Formula, Symmetry, System, Functional, Remark, "Lowest principal value of the force dipole tensor at defect charge q = +1, Fermi level at the top of the valence band (positive when it dilates the crystal) [eV]", "Intermediate principal value of the elastic dipole tensor (positive = expansive) for charge state +1, Fermi level at the VBM [eV]", "Largest principal elastic dipole component, q = +1, Fermi level referenced to and set at the VBM (positive sign for lattice dilation) [eV]"
θ-Al2O3, C2/m, "Mg on Al's site next to Mg on Al's site, in its lowest form at each charge", DD-r2SCAN, the supercell may bias an open shell's anisotropy; not checked against measurements, 10.5, 19.9, 22.2
MgO, Fm-3m, "B on Mg's site next to Ti on Mg's site, in its lowest form at each charge", r2SCAN meta-GGA, the supercell may bias an open shell's anisotropy; not checked against measurements, 3.0, 7.5, 10.0